{"compound": "LiMnP", "space_group": "P4/nmm", "method": "r2SCAN+rVV10", "degree of spin polarisation of a current flowing in the best direction [%]": 0.0, "largest altermagnetic splitting between spin-up and spin-down bands [eV]": 0.00, "average AM spin splitting [eV]": 0.000}
{"compound": "LuAuO₂", "space_group": "P6₃/mmc, No. 194", "method": "r2SCANh", "V/N [Å³ per atom]": 15.6}
{"compound": "BaLaAlO4", "space_group": "I4mm", "method": "r2SCAN", "formation energy per atom [eV per atom]": -3.35}
{"compound": "Cs₂HgF₄", "space_group": "I4/mmm, No. 139", "method": "r2SCAN", "formation energy per atom [eV per atom]": -2.42}